crystal, case, method, remark, total energy relative to AbbA BaaB stacking [meV per unit cell], spacing of the atomic planes bounding the van der Waals gap [Å], frequency of the shearing vibration between rigid layers [cm-1], interlayer breathing mode frequency in the rigid-layer approximation [cm-1]
bilayer of GaSe-type GaInTe2 (Te-Ga-In-Te from the bottom) on GaSe-type GaInTe2 (Te-In-Ga-Te from the bottom) in AbbA CbbC stacking, "site letters run upward through the stack, cations lowercase and anions uppercase", r²SCAN+rVV10, not checked against measurements, -3.50, 3.422, 13.0, 18.7